TlPdCl₃ (thallium palladium chloride) (Pm-3m) by r2SCAN meta-GGA -> mean Bader charge (Tl) 0.81 e, mean Bader charge (Pd) 0.81 e, mean Bader charge (Cl) -0.54 e
Al₂Ag₂Te₃Se (C2) by r2SCAN+rVV10 -> gap slope with pressure 57.1 meV/GPa, theoretical gap slope with log volume -2.98 eV, theoretical least direct gap slope with log volume -2.98 eV, hydrostatic bulk modulus 52.2 GPa